* Al5CuNi3Ir [P4mm, #99], (110) surface, 8.2 Å thin film: DFT (r2SCAN) mean distance to the nearest neighbour 2.458 Å, distance between the film's outermost nuclei 6.608 Å, shortest distance between two atoms 2.371 Å
* Fe4YbGe2 [P4_2/mnm, #136], (001) surface, 9.4 Å thin film: DFT-PBEsol mean distance to the nearest neighbour 2.438 Å, distance between the film's outermost nuclei 8.072 Å, shortest distance between two atoms 2.320 Å
* hcp Ni, (10-11) surface, 7.5 Å thin film: DFT-PBEsol mean distance to the nearest neighbour 2.408 Å, distance between the film's outermost nuclei 5.811 Å, shortest distance between two atoms 2.395 Å
* Ni2Pt5Co2Fe [P2/m, #10], (110) surface, 4.6 Å thin film: DFT-PBEsol mean distance to the nearest neighbour 2.444 Å, distance between the film's outermost nuclei 3.979 Å, shortest distance between two atoms 2.349 Å
* HgMgI2 [R-3m, #166], (11-20) surface, 8.2 Å thin film: DFT (r2SCAN) mean distance to the nearest neighbour 2.893 Å, distance between the film's outermost nuclei 8.076 Å, shortest distance between two atoms 2.747 Å
* VTiZr2C4 [R3m, #160], (11-20) surface, 6.3 Å thin film: DFT (r2SCAN) mean distance to the nearest neighbour 2.047 Å, distance between the film's outermost nuclei 4.828 Å, shortest distance between two atoms 1.896 Å
* OsCsNO3 [Pnma, #62], (010) surface, 7.3 Å thin film: hybrid DFT (HSE06) mean distance to the nearest neighbour 1.939 Å, distance between the film's outermost nuclei 6.009 Å, shortest distance between two atoms 1.669 Å
* NiCo2Rh [P3m1, #156], (11-20) surface, 7.7 Å thin film: DFT-PBEsol mean distance to the nearest neighbour 2.398 Å, distance between the film's outermost nuclei 6.523 Å, shortest distance between two atoms 2.345 Å
* Ga2In3P4Sb [Cm, #8], (010) surface, 4.1 Å thin film: hybrid DFT (HSE06) mean distance to the nearest neighbour 2.411 Å, distance between the film's outermost nuclei 3.480 Å, shortest distance between two atoms 2.292 Å
* Zn2LaBaSi2 [P-3m1, #164], (11-20) surface, 4.2 Å thin film: DFT (r2SCAN) mean distance to the nearest neighbour 2.610 Å, distance between the film's outermost nuclei 2.664 Å, shortest distance between two atoms 2.318 Å
* Pb3SnO6 [R-3], (11-20) surface, 11.9 Å film: hybrid DFT (HSE06) mean distance to the nearest neighbour 2.093 Å, distance between the film's outermost nuclei 11.39 Å, shortest distance between two atoms 1.962 Å
* MgCdZn2Te4 [R3m], (11-20) surface, 4.4 Å film: hybrid DFT (HSE06) mean distance to the nearest neighbour 2.625 Å, distance between the film's outermost nuclei 2.916 Å, shortest distance between two atoms 2.578 Å
* CdZnS2 [Pmn21], (110) surface, 10.2 Å film: hybrid DFT (HSE06) mean distance to the nearest neighbour 2.345 Å, distance between the film's outermost nuclei 8.546 Å, shortest distance between two atoms 2.218 Å
* ZnRh5, slab model of the (101) surface, approximately 10 Å thick, {331} in cubic notation, with platinum replacing the outermost rhodium: DFT-PBEsol mean distance to the nearest neighbour 2.601 Å, height between the outermost atoms 9.444 Å, distance from a replaced site to the nearest atom of the rest of the film 2.569 Å
* Cu2Au3Ge [P4/mmm, #123], (110) surface, 4.4 Å thin film: DFT (r2SCAN) mean distance to the nearest neighbour 2.584 Å, distance between the film's outermost nuclei 2.998 Å, shortest distance between two atoms 2.561 Å
* rutile SnO2 [P4_2/mnm, #136], (101) surface, 10.7 Å thin film: hybrid DFT (HSE06) mean distance to the nearest neighbour 2.017 Å, distance between the film's outermost nuclei 9.589 Å, shortest distance between two atoms 1.959 Å